Simulation summary

InGaZnO4 (amorphous, quench rate = 270 K/ps), In atom (bonded to 6 O; 3.83 Å from the defect) at an O vacancy holding one H (charge -1; as H on metal; the missing O was bonded to 2 In and 1 Ga; nearest metals Zn at 1.7 Å, In at 2.0 Å, In at 2.5 Å, Zn at 3.0 Å and Ga at 3.5 Å) | LAK on r2SCAN geometries (remark: such values missed their lab check, which had only other elements; a learned potential made the glass; it may ionize in a larger cell; metals trap two of the electrons, and in HSE06 such forms are almost never as stable as charge +1) | quadrupole coupling C_Q of ¹¹⁵In: 257 MHz
amorphous indium gallium zinc oxide with an atomic ratio of In:Ga:Zn = 3:1:1, In atom (bonded to 6 O; 3.30 Å from the defect) at interstitial H (charge +1; as a hydroxyl; nearest metals In at 2.5 Å, Zn at 2.6 Å, In at 2.8 Å, In at 2.8 Å and Zn at 2.8 Å) | r²SCAN (remark: such values missed their lab check, which had only other elements; a learned potential made the glass; includes a lasting rearrangement of the glass) | quadrupole coupling C_Q of ¹¹⁵In: 188 MHz | field-gradient asymmetry η: 0.89
amorphous indium gallium zinc oxide with an atomic ratio of In:Ga:Zn = 5:1:3, In atom (bonded to 6 O; 3.67 Å from the defect) at interstitial H (charge -1; as H on metal; nearest metals In at 2.0 Å, In at 2.0 Å, Zn at 2.4 Å, Zn at 2.8 Å and In at 3.6 Å) | LAK on r2SCAN geometries (remark: such values missed their lab check, which had only other elements; a learned potential made the glass; usually not the lowest form at this charge) | quadrupole coupling C_Q of ¹¹⁵In: -63 MHz
amorphous indium gallium zinc oxide with an atomic ratio of In:Ga:Zn = 2:1:1, In atom (with a share of the trapped electrons; neighbours O at 2.09, 2.26 and 2.32 Å; nearest metal Zn at 2.60 Å; 3.84 Å from the defect) at interstitial H (charge -1; as a hydroxyl; nearest metals Ga at 2.4 Å, Zn at 2.5 Å, In at 2.6 Å, Zn at 2.7 Å and Ga at 3.1 Å) | HSE06 on r2SCAN geometries (remark: such values missed their lab check, which had only other elements; a learned potential made the glass; metals trap two of the electrons, and in HSE06 such forms are almost never as stable as charge +1; includes a lasting rearrangement of the glass) | quadrupole coupling C_Q of ¹¹⁵In: -469 MHz | field-gradient asymmetry η: 0.15
amorphous ternary oxide containing indium and gallium in a mole ratio of 3 to 1, In atom (bonded to 6 O at 2.04 to 2.47 Å), defect-free, quenched sample 2 | r2SCAN with semicore states (remark: such values missed their lab check, which had only other elements; a learned potential made the glass) | quadrupole coupling C_Q of ¹¹⁵In: 336 MHz
amorphous indium gallium zinc oxide with an atomic ratio of In:Ga:Zn = 10:1:1, In atom (bonded to 5 O at 2.10 to 2.19 Å), defect-free, quenched sample 3 | HSE06 on r2SCAN geometries (remark: such values missed their lab check, which had only other elements; a learned potential made the glass) | quadrupole coupling C_Q of ¹¹⁵In: 92 MHz
amorphous indium gallium zinc oxide with an atomic ratio of In:Ga:Zn = 4:2:3, In atom (bonded to 5 O; 3.95 Å from the defect) at an O vacancy (charge +2; the missing O was bonded to 1 In, 1 Ga and 1 Zn; nearest metals Zn at 2.2 Å, In at 2.2 Å, Ga at 2.3 Å, Zn at 3.3 Å and In at 3.4 Å) | HSE06 on r2SCAN geometries (remark: such values missed their lab check, which had only other elements; a learned potential made the glass) | quadrupole coupling C_Q of ¹¹⁵In: -210 MHz
amorphous ternary oxide containing indium and zinc in a mole ratio of 1 to 1, In atom (bonded to 5 O; 2.26 Å from the defect) at an O vacancy (charge +2; the missing O was bonded to 4 In; nearest metals In at 2.1 Å, In at 2.3 Å, In at 2.6 Å, In at 2.7 Å and Zn at 3.0 Å) | r²SCAN (remark: such values missed their lab check, which had only other elements; a learned potential made the glass; includes a lasting rearrangement of the glass) | quadrupole coupling C_Q of ¹¹⁵In: 145 MHz | field-gradient asymmetry η: 0.72
amorphous ternary oxide containing indium and zinc in a mole ratio of 5 to 1, In atom (bonded to 6 O; 3.91 Å from the defect) (the higher in coupling of 2 such) at an O vacancy holding two H (charge 0; as two H on metals; the missing O was bonded to 4 In and 1 Zn; nearest metals Zn at 1.7 Å, In at 2.4 Å, In at 2.6 Å, In at 2.7 Å and In at 2.7 Å) | HSE06 on r2SCAN geometries (remark: such values missed their lab check, which had only other elements; a learned potential made the glass) | quadrupole coupling C_Q of ¹¹⁵In: 238 MHz